When FrSr2Nb3O10 (P4/mmm) is calculated with DFT-r2SCAN, the mean Bader basin volume (Fr) is 37.4 Å³, the mean Bader basin volume (Sr) is 15.9 Å³, the mean Bader basin volume (Nb) is 9.2 Å³ and the mean Bader basin volume (O) is 14.5 Å³.

We ran r²SCAN+rVV10 on tetragonal Cu2Bi2LaO4S2 (I4/mmm, No. 139) and found that its mean Bader basin volume (La) is 17.4 Å³, its mean Bader basin volume (Bi) is 19.9 Å³, its mean Bader basin volume (Cu) is 12.2 Å³, its mean Bader basin volume (O) is 13.5 Å³ and its mean Bader basin volume (S) is 23.2 Å³.

We ran DFT-r2SCAN on monoclinic Ru5Ti3P4 (Pm, No. 6) and found that its mean Bader basin volume (Ti) is 9.6 Å³, its mean Bader basin volume (Ru) is 15.2 Å³ and its mean Bader basin volume (P) is 14.3 Å³.

When hexagonal TaCuS2 (P63mc, No. 186) is calculated with DFT-r2SCAN, the mean Bader basin volume (Cu) is 12.9 Å³, the mean Bader basin volume (Ta) is 13.6 Å³ and the mean Bader basin volume (S) is 19.1 Å³.

We ran DFT-r2SCAN on tetragonal PtMg3Sc4 (P4/mmm, No. 123) and found that its mean Bader basin volume (Sc) is 15.9 Å³, its mean Bader basin volume (Mg) is 25.3 Å³ and its mean Bader basin volume (Pt) is 33.6 Å³.

When orthorhombic Ni5LaSi3 (Cmcm, No. 63) is calculated with DFT-r2SCAN, the mean Bader basin volume (La) is 20.6 Å³, the mean Bader basin volume (Ni) is 12.9 Å³ and the mean Bader basin volume (Si) is 13.4 Å³.

When orthorhombic CdTl2LiCl5 (Cmc21, No. 36) is calculated with r²SCAN+rVV10, the mean Bader basin volume (Li) is 3.6 Å³, the mean Bader basin volume (Tl) is 29.7 Å³, the mean Bader basin volume (Cd) is 16.1 Å³ and the mean Bader basin volume (Cl) is 30.8 Å³.

We ran DFT-r2SCAN on rhombohedral UCd2PbO6 (R-3, No. 148) and found that its mean Bader basin volume (Pb) is 21.2 Å³, its mean Bader basin volume (Cd) is 16.0 Å³, its mean Bader basin volume (U) is 14.3 Å³ and its mean Bader basin volume (O) is 14.6 Å³.

We ran DFT-r2SCAN on YbRuIrGe2 (I-4m2) and found that its mean Bader basin volume (Yb) is 15.8 Å³, its mean Bader basin volume (Ru) is 18.5 Å³, its mean Bader basin volume (Ir) is 21.5 Å³ and its mean Bader basin volume (Ge) is 16.2 Å³.

We ran DFT-r2SCAN on rhombohedral Al3K2RbF12 (R-3m, No. 166) and found that its mean Bader basin volume (Rb) is 21.9 Å³, its mean Bader basin volume (K) is 22.6 Å³, its mean Bader basin volume (Al) is 3.0 Å³ and its mean Bader basin volume (F) is 14.8 Å³.

We ran DFT-r2SCAN on cubic AlFeTa6 (Pm-3, No. 200) and found that its mean Bader basin volume (Ta) is 17.7 Å³, its mean Bader basin volume (Fe) is 15.7 Å³ and its mean Bader basin volume (Al) is 13.4 Å³.

When Sc5In (Cmmm) is calculated with DFT-r2SCAN, the mean Bader basin volume (Sc) is 19.5 Å³ and the mean Bader basin volume (In) is 40.6 Å³.

When BaMgRh (P4/nmm) is calculated with DFT-r2SCAN, the mean Bader basin volume (Ba) is 31.3 Å³, the mean Bader basin volume (Mg) is 7.1 Å³ and the mean Bader basin volume (Rh) is 40.4 Å³.

When hexagonal Hg2NaO2Br (P6222, No. 180) is calculated with DFT-r2SCAN, the mean Bader basin volume (Na) is 9.3 Å³, the mean Bader basin volume (Hg) is 23.3 Å³, the mean Bader basin volume (O) is 15.6 Å³ and the mean Bader basin volume (Br) is 36.1 Å³.

We ran DFT-r2SCAN on triclinic Pt2Ir3La8 (P-1, No. 2) and found that its mean Bader basin volume (La) is 27.3 Å³, its mean Bader basin volume (Ir) is 34.4 Å³ and its mean Bader basin volume (Pt) is 38.7 Å³.

When triclinic C17H11N2O4Re (P-1, No. 2) is calculated with r²SCAN+rVV10, the mean Bader basin volume (N) is 12.5 Å³, the mean Bader basin volume (H) is 6.3 Å³, the mean Bader basin volume (Re) is 13.5 Å³, the mean Bader basin volume (C) is 10.6 Å³ and the mean Bader basin volume (O) is 18.7 Å³.